With PBEsol ΔSCF on HSE06 geometries, we obtain for a Si atom (bonded to 2 O at 1.64 to 1.65 Å and 2 Si at 2.32 to 2.35 Å; 0.6 Å from the defect's centre; 0.9 Å into the Si from the interface) at a regular Si-Si bond with added F (charge 0; spin moment 1 μB; 0.5 Å into the Si from the interface) in a stack of SiO2 on Si(001) (model 3) (remark: atoms' shifts narrowly missed their lab check; one small model of the interface; the passivant doesn't stay bonded at the defect; the named bond stays whole, and another breaks; the frozen core made Si's shifts 12% too large in test molecules) an initial-state part of the defect-induced Si 2p BE shift (same atom, with vs. without the defect) of 0.14 eV and a final-state (screening) contribution to the Si 2p binding energy shift relative to the same atom in the defect-free structure of -0.03 eV.